Computed values

[r2SCAN+rVV10] Si(100)-(2×1), with one H on each dimer atom, band of the bend of CH bonded to two C and Ru (mixed with the C-C stretch of CH bonded to two C and Ru; the 2nd highest in wavenumber of 5 such; 2 modes per cell) at the reacting site after the step Si-H* + Ru(EtCp)(dmpd) → Si-Ru(EtCp)* + Hdmpd (dmpd = 2,4-dimethylpentadienyl), 1.2 nm² cell (remark: the product may have lower forms): intensity-weighted band centre (harmonic) = 1219 cm⁻¹
[PBE0-D3(BJ)//ωB97X-D3(BJ)] gas-phase reaction of MoBr4 with (CH3)3CNH2 to form Mo((CH3)3CNH)Br3 by proton transfer and HBr elimination (remark: the same calculation in ωB97M-V missed its lab check on transition metals' reaction enthalpies): H(products) − H(reactants) at 298 K = 15.2 kJ mol⁻¹